wurtzite aluminum nitride, ($\mathrm{Mg_{Al}}$–$\mathrm{Ga_{Al}}$) defect complex, charge -1, atom: Mg with 4 N at 2.01 to 2.05 Å, part of the defect / r2SCAN meta-GGA / QTAIM atomic charge of Mg in the ground state: 1.61 e
cubic gallium arsenide, ($\mathrm{S_{As}}$–$\mathrm{Mg_{Ga}}$) defect complex, charge 0, atom: Mg with 1 S at 2.49 Å and 3 As at 2.55 Å, part of the defect / r2SCAN meta-GGA / QTAIM atomic charge of Mg in the ground state: 1.55 e
rock-salt magnesium oxide, point defect $\mathrm{Cd_{Mg}}$, charge 0, atom: Mg with 6 O at 2.01 to 2.11 Å, 4.2 Å from the defect / r2SCAN meta-GGA / QTAIM atomic charge of Mg in the ground state: 1.67 e / shift in the QTAIM atomic charge of Mg from its value in the defect-free crystal: 0.00 e
palladium silicide (Pd$_{2}$Si) (P-62m, no. 189), vacancy-mediated magnesium diffusion, on Pd's site, paired with a vacancy of Pd / r2SCAN meta-GGA / q$_{Bader}$(Mg) at the transition state: 1.63 e / transition-state magnesium magnetic moment: 0 μB / relaxation volume ΔV$_{rel}$ at the transition state: 9.0 Å³ / d$_{min}$(Mg-Pd) at the TS: 2.71 Å / d$_{min}$(Mg-Si) at the TS: 2.74 Å
4H-SiC (P63mc), F on C's site next to Mg on Si's site, 4H polytype, charge -1, on the C site with 4 Si at 1.89 Å and the Si site with 4 C at 1.89 to 1.90 Å, atom: Mg with 1 F at 1.90 Å and 3 C at 2.06 Å, part of the defect / r2SCAN meta-GGA / QTAIM atomic charge of Mg in the ground state: 1.58 e
additional magnesium atom in the amorphous Zn$_{2}$SiO$_{4}$ matrix, charge +2, mean over cells / r2SCAN meta-GGA (remark: a learned potential made the glass) / atoms-in-molecules charge of Mg at the migration TS: 1.76 e / total magnetization at the diffusion saddle point: 0.0 μB / Mg nearest-neighbor distance at the top of the migration barrier: 1.88 Å / distortion energy of the amorphous matrix at the saddle point for migration: 3.81 eV
dinickel silicide (Ni$_{2}$Si) (Pnma, no. 62), point defect $\mathrm{Mg_{Ni}}$, the lowest of the inequivalent sites / r2SCAN meta-GGA / net Bader charge of magnesium: 1.62 e / atomic magnetic moment of magnesium: 0 μB / relaxation volume: 7.3 Å³ / minimum Mg-Ni distance: 2.50 Å / minimum Mg-Si distance: 2.54 Å
substitutional magnesium on an ruthenium site in a-Ru$_{50}$Zr$_{50}$, mean over sites / r2SCAN meta-GGA (remark: a learned potential made the glass) / Mg Bader charge: 1.43 e / Bader atomic volume of Mg: 6.3 Å³ / on-site magnetic moment of Mg: 0 μB / d$_{NN}$ of Mg: 2.69 Å
bare Ge(100), with buckled dimers (p(2×2)), Mg atom (in C5H5Mg; bonded to 5 C, and to 2 Ge of the surface) of the adsorbed product of the step MgCp2 → Mg(C5H5)* + C5H5*, coverage 0.78 per nm² / r²SCAN on r²SCAN+rVV10 geometries (remark: the product may have lower forms) / atoms-in-molecules (AIM) charge on Mg in the ground state: 1.57 e / Bader charge on Mg in the core-hole state, including the charge of the hole: 1.50 e / screening electrons gained by the adsorbate with the core hole (Bader count, which overstates charge transfer): 0.75
an extra Mg atom in amorphous La2Si2O7, charge +2, mean over cells' lowest sites / r2SCAN meta-GGA (remark: a learned potential made the glass) / Mg Bader charge: 1.76 e / spin moment of the whole cell (N↑ − N↓): 0.0 μB
(2×1)-reconstructed Si$_{0.5}$Ge$_{0.5}$(100) with each dimer atom capped by a single Cl, Mg atom (in C5H5Mg; bonded to 5 C, and to 2 Cl of the surface) of reacted MgCp2 (turned into C10H10ClMg (with Cl from the slab, on Cl and Si)), coverage 0.82 per nm² / r²SCAN on r²SCAN+rVV10 geometries (remark: one random arrangement of the alloy; other products may be lower) / atoms-in-molecules (AIM) charge on Mg in the ground state: 1.66 e / Bader charge on Mg in the core-hole state, including the charge of the hole: 2.06 e / screening electrons gained by the adsorbate with the core hole (Bader count, which overstates charge transfer): 0.27
additional magnesium atom in the amorphous Ni$_{60}$Nb$_{40}$ matrix, relaxed from the largest voids, mean over sites / r2SCAN meta-GGA (remark: a learned potential made the glass) / electrons lost by Mg at its resting site (Bader analysis): 1.54 e / Bader atomic volume of Mg in the relaxed resting position: 5.2 Å³ / local magnetic moment of Mg in the relaxed position: 0 μB / nearest-neighbor distance of Mg in the relaxed structure: 2.44 Å